Calculated properties

With optB88-vdW, we obtain for CuAg7 (I4/mmm) (remark: doubtful) a D(E) averaged from about 0.2 eV below to about 0.2 eV above E_F of 0.234 states/eV per atom.
With SCAN+rVV10, we obtain for In4BSb2As3 (R3m) a D(E) averaged from about 0.2 eV below to about 0.2 eV above E_F of 0.118 states/eV per atom.
Calculations on TlFe6Ge (P4/mmm) with hybrid DFT (HSE06) (remark: doubtful: it relaxed to a cell whose proportions differ from the given one's by over 8%) yield a D(E) averaged from about 0.2 eV below to about 0.2 eV above E_F of 0.350 states/eV per atom, a spin polarization near the Fermi level of -26.77 % and a highest spin magnetic moment among all atomic sites of 3.129 μ_B.
Calculations on AuSrAs (P-6m2) (under biaxial strain of +0.8% in the (0001) plane) with DFT (PBEsol) yield a D(E) averaged from about 0.2 eV below to about 0.2 eV above E_F of 0.124 states/eV per atom, an E(ε) − E(0) of 1.709 meV/atom and an average in-plane stress (tensile positive) of 1.514 GPa.
Calculations on VZr2S4Se2 (P3m1) (under 6 GPa) with DFT-LDA yield a D(E) averaged from about 0.2 eV below to about 0.2 eV above E_F of 0.468 states/eV per atom, a spin polarization near the Fermi level of -17.98 % and a highest spin magnetic moment among all atomic sites of 0.453 μ_B.
Calculations on MoTiAs2 (Pmc21) (+2% strain applied along the [001] axis) with SOGGA yield a D(E) averaged from about 0.2 eV below to about 0.2 eV above E_F of 0.445 states/eV per atom, an E(ε) − E(0) of 3.503 meV/atom and an applied uniaxial stress (σ > 0 for tension) of 3.462 GPa.
Calculations on SnRh6Mo (P4/mmm) (ε_biax = +2% in the (001) plane, all other strains zero) with DFT (r2SCAN) yield a D(E) averaged from about 0.2 eV below to about 0.2 eV above E_F of 0.635 states/eV per atom, an E(ε) − E(0) of 19.14 meV/atom and an average in-plane stress (tensile positive) of 10.31 GPa.
With WC, we obtain for PbFe5 (P-3m1) (spin-paired calculation) a D(E) averaged from about 0.2 eV below to about 0.2 eV above E_F of 1.906 states/eV per atom.